## AgIn<sub>2</sub>AlAs<sub>2</sub>Te<sub>2</sub> [P-4m2]
G₀W₀@r²SCAN (with r²SCAN's spin-orbit coupling added) results
theoretical lowest direct G₀W₀ quasiparticle gap including SOC: 0.75 eV
theoretical G0W0+SOC direct–fundamental gap difference: 0.00 eV

## Ba<sub>8</sub>ZrTi<sub>7</sub>O<sub>24</sub>(211) slab [I4mm]
r²SCAN+rVV10 results
E<sub>surf</sub>: 1.46 J m-2

## Sc<sub>4</sub>Sb<sub>3</sub>Se [R-3m]
r²SCAN results
magnetic moment per atom: 0.00 μB/atom

## Ga7Te10 [R32], interstitial Fe
the study of a defect (r²SCAN+rVV10, against HSE06's band edges) results
energy of formation of the defect with the Fermi energy at the gap centre, in the growth limit that favours it: 1.35 eV
energy to form the interstitial from its elemental reservoir at a mid-gap Fermi level: 1.35 eV

## Lu<sub>2</sub>CdSe<sub>4</sub> [Fd-3m]
HSE06 results
theoretical smallest valence-to-conduction band separation at the same k-point: 1.51 eV
theoretical band-gap energy (incl. SOC): 1.34 eV

## SrCa<sub>4</sub>O<sub>5</sub> [C2/m]
r²SCAN results
calculated density: 3.77 g cm⁻³
energy above the convex hull of competing phases: 21 meV per atom
cohesive energy: 5.58 eV atom⁻¹

## LiMgAlF<sub>6</sub> [P321], gap: HSE06, wavelength: 589, thickness: 500
r²SCAN with independent particles and HSE06's gap results
polarization anisotropy of the absorption onset: 0.10 eV
α(589 nm): 0.00 per μm
maximum theoretical power conversion efficiency (PCE) of a solar absorber layer 500 nm thick: 0.0 %
high-frequency dielectric constant ε<sub>∞</sub> in the independent-particle approximation: 1.91
Abbe's number: 145.4

## SrRu2B2 [I4/mmm]
r²SCAN results
E<sub>form</sub> of the lowest-energy stoichiometric antisite pair: 3.77 eV